With vdW-DF2, we obtain for CsCeCdSe$_{3}$ in Cmcm a Ce spin magnetic moment m$_{s}$ of 1.02 μ_B. With rev-vdW-DF2, we obtain for NaCeP$_{2}$Se$_{6}$ in P2$_{1}$/c a Ce spin magnetic moment m$_{s}$ of 0.99 μ_B. Calculations on B1 CeN with HSEsol yield a Ce spin magnetic moment m$_{s}$ of 0.88 μ_B. With revTPSS, we obtain for CePt$_{2}$ in Fd-3m a Ce spin magnetic moment m$_{s}$ of 0.79 μ_B.